First-principles data

Crystal	Case	Theory	Remark	Angle of the mode eigenvector to a ⟨110⟩ axis at the defect's sulfur atom [deg]
zinc-blende SZn	antisite S on the Zn sublattice, charge +1, Cs but nearly C2v symmetry, local vibrational mode: the 2nd highest of 3, an asymmetric S-S-S stretch	r²SCAN	may lie within the host's longitudinal optical band	2